Calculated properties

PBE gives Hf9Mo4Co (P63/mmc) a magnetic moment per atom of 0.00 μB per atom.
HSE06 gives TiVS3Se (P3m1) a magnetic moment per atom of 0.17 μB per atom.
PBEsol+U predicts that SrCaRu2O6 (P4/mmm) has a magnetic moment per atom of 0.38 μB per atom.
revPBE predicts that Na2Mn2PAs (P4mm) (opposite spins on successive (001) layers) has a magnetic moment per atom of 0.00 μB per atom.
LDA gives a sheet of NiO (+2% biaxial strain in its plane) a magnetic moment per atom of 0.54 μB per atom.
PBE gives NiCr2Mn2Ge4 (Cmce) a magnetic moment per atom of 1.11 μB per atom.
LDA predicts that Fe3Ni3O8 (Imm2) (uniaxial strain ε = -0.8% along [001]) (remark: doubtful) has a magnetic moment per atom of 0.43 μB per atom.
LDA predicts that AuVOSe (Pmm2) has a magnetic moment per atom of 0.00 μB per atom.